Computed values

Mn3MoN4 [P6_3/mmc, no. 194], neutral nitrogen vacancy; DFT-r2SCAN; change of the net moment by a vacancy: 0.13 μB
CdPd7BrF15 [R3, no. 146]; r2SCAN0; net moment: 0.08 μB/atom
CsCuSe2 [Cmcm]; r2SCAN+rVV10; energy of formation: -0.66 eV/atom
V2Mo2O11 [Pmmn], (100) surface; r2SCAN+rVV10; semilocal electron affinity: 7.15 eV; semilocal ionisation energy: 8.81 eV
LiNbO3-type MgTiO3 [R3c, no. 161]; G0W0@r2SCAN; calculated least direct gap by G0W0 with spin-orbit coupling: 5.85 eV; calculated excess of the least direct gap over the band gap by G0W0 with spin-orbit coupling: 0.18 eV
CuNO3 [Cc, no. 9], (11-2) facet; r2SCAN+U+rVV10; surface energy: 0.35 J/m2
SmCoGe2 [Immm, no. 71], (013) facet, spin-restricted; DFT-r2SCAN; surface energy: 1.37 J/m2
Zr4SnB2N2 [Pmmn]; DFT-r2SCAN; volume: 14.4 Å³/atom
PbBi2O4 [R-3m, no. 166]; optB86b-vdW; exfoliation energy: 22.3 meV/Å²
BaThZn2Si2 [P-3m1, no. 164]; DFT-r2SCAN; energy of formation: -0.56 eV/atom
Ba6NiGe14Si9O54 [P3, no. 143]; DFT-r2SCAN; energy of formation: -2.42 eV/atom
K2Ra2BaO4 [R-3m, no. 166], (0001) facet; HSE06, as a correction to r2SCAN; ionisation energy by HSE06 at the most stable face: 1.52 eV; electron affinity by HSE06: -1.85 eV